Rh atom occupying an Hf site in amorphous Hf41Si11N48, sample mean, one value per site by PBEsol on r2SCAN geometries (remark: not checked against measurements; a learned potential made the glass; some hops don't start from their lowest state; only 1 site gave a value; sites were chosen for an easy hop of the host's atom) -> binding energy to a neighbouring Hf vacancy (positive if they attract) -0.46 eV, activation energy of the vacancy hop relative to Hf's own (barrier difference less binding) -0.54 eV